## O24 Ti7 Zr5 [Pc], point defect Ti_Zr, 2a site at x = 0, y = 0.08, z = 0, growth conditions giving the lowest defect formation energy
r2SCAN with HSE06 band edges results
remark: Its formation energy is below zero at every Fermi level, so either the crystal takes up this defect in bulk, or a competing phase that would limit it isn't listed
energy of formation for net charge 0 with the electron chemical potential at the VBM: -0.42 eV

## monoclinic Bi2O3(10-1) with a tetragonal YSi2(101) overlayer
r2SCAN+rVV10 with HSE06 band edges results
remark: this method failed a lab check: a barrier's change between two metals on one substrate
n-type Schottky barrier: 0.37 eV

## Ir2 Ni1 [I4/mmm]
DFT-r2SCAN results
principal EFG component Vzz at the Ir site: 3.41 ×10²¹ V/m²
quadrupole asymmetry parameter for iridium: 0.00

## α-aluminum fluoride [R-3c], point defect Ge_Al, defect formation energy minimized over growth conditions
r2SCAN with HSE06 band edges results
formation energy with the Fermi level at midgap: 0.44 eV